DFT results

MoCl5* dissociation to MoCl4* + Cl* on H/Mo(321) with 10.8 H atoms/nm², 1.11 nm² cell / RPBE//rev-vdW-DF2 (remark: the saddle has no imaginary mode on a rigid slab; the layer rearranges into a higher form than its reference, and a lower one may exist; any barrier to entering the layer is left out; further bonds break past the saddle) / transition-state energy relative to the gas-phase reactant: -2.69 eV